{"formula": "Cs3NbF8", "sg": "P63mc", "xc": "HSE06", "calculated least direct gap [eV]": 5.21, "calculated band gap with spin-orbit coupling [eV]": 5.18}
{"formula": "Al3Cm3Si3O12N2", "sg": "C2", "xc": "HSE06", "calculated least direct gap [eV]": 5.24, "calculated band gap with spin-orbit coupling [eV]": 4.75}
{"formula": "Zr4O5N2", "sg": "I4cm", "xc": "HSE06", "calculated least direct gap [eV]": 3.75, "calculated band gap with spin-orbit coupling [eV]": 3.59}
{"formula": "C16H9N3O2S2", "sg": "P21", "xc": "HSE06", "calculated least direct gap [eV]": 2.21, "calculated band gap with spin-orbit coupling [eV]": 2.16}
{"formula": "C14H14N2O4", "sg": "P-1", "xc": "HSE06", "calculated least direct gap [eV]": 4.31, "calculated band gap with spin-orbit coupling [eV]": 4.30}
{"formula": "FrNi2Se3", "sg": "R-3m", "xc": "HSE06", "calculated least direct gap [eV]": 1.06, "calculated band gap with spin-orbit coupling [eV]": 0.97, "calculated least direct gap with spin-orbit coupling [eV]": 1.01}
{"formula": "Pb(XeF2)3(AsF6)2", "sg": "C2/m", "xc": "HSE06", "calculated least direct gap [eV]": 4.40, "calculated band gap with spin-orbit coupling [eV]": 4.29, "calculated least direct gap with spin-orbit coupling [eV]": 4.31}
{"formula": "LaPrCr2O8", "sg": "I-4m2", "xc": "HSE06", "remark": "4f levels left out", "calculated least direct gap [eV]": 2.22}
{"formula": "C22H26Cd2N8O18", "sg": "P-1", "xc": "r²SCAN+rVV10", "calculated least direct gap [eV]": 2.47}
{"formula": "CsRb2PdCl5", "sg": "P4/mbm", "xc": "HSE06", "calculated least direct gap [eV]": 3.42, "calculated band gap with spin-orbit coupling [eV]": 3.32}
{"formula": "Na4CaH6", "sg": "Cmcm", "xc": "r²SCAN", "calculated least direct gap [eV]": 3.71}
{"formula": "Ba3GdTiS6", "sg": "R-3c", "xc": "HSE06", "calculated least direct gap [eV]": 2.11}
{"formula": "Ca2GaMoO6", "sg": "P21/c", "xc": "HSE06", "calculated least direct gap [eV]": 1.81}
{"formula": "LiPdInF6", "sg": "P42nm", "xc": "HSE06", "calculated least direct gap [eV]": 4.21}
{"formula": "YScO2S", "sg": "P21/m", "xc": "HSE06", "calculated least direct gap [eV]": 4.54, "calculated band gap with spin-orbit coupling [eV]": 3.98}
{"formula": "Fr2HgCl4", "sg": "I4/mmm", "xc": "HSE06", "calculated least direct gap [eV]": 3.86, "calculated band gap with spin-orbit coupling [eV]": 2.52, "calculated least direct gap with spin-orbit coupling [eV]": 3.73}
{"formula": "CdSO4·H2O", "sg": "P21/c", "xc": "HSE06", "calculated least direct gap [eV]": 5.62, "calculated band gap with spin-orbit coupling [eV]": 5.62}
{"formula": "RbFe2F6", "sg": "Pnma", "xc": "HSE06", "calculated least direct gap [eV]": 1.49}
{"formula": "Cs2AgPuI6", "sg": "C2/m", "xc": "HSE06", "calculated least direct gap [eV]": 2.65}
{"formula": "CuHgH2F6", "sg": "P21/c", "xc": "HSE06", "calculated least direct gap [eV]": 4.32, "calculated band gap with spin-orbit coupling [eV]": 4.16}
{"formula": "MgMn3O7", "sg": "R-3", "xc": "HSE06", "calculated least direct gap [eV]": 3.76}
{"formula": "Ba3Gd4O9", "sg": "R32", "xc": "HSE06", "calculated least direct gap [eV]": 4.60}
{"formula": "C4H5ON2Br", "sg": "P-1", "xc": "HSE06", "calculated least direct gap [eV]": 5.05, "calculated band gap with spin-orbit coupling [eV]": 5.05}
{"formula": "Eu6Mg7H26", "sg": "C2/m", "xc": "HSE06", "calculated least direct gap [eV]": 2.08}